rhombohedral InGaCuO4 (R3m) (ε = +1.5% along [11-20], all other strain components zero) was studied in PBE, where its density of states within about 0.2 eV of the Fermi level equals 0.278 states/eV per atom, its spin polarisation near the Fermi level equals -89.63 %, its largest spin moment on one atom equals 0.615 μB, its energy relative to the unstrained cell equals 1.287 meV/atom and its uniaxial stress, positive in tension equals 2.766 GPa.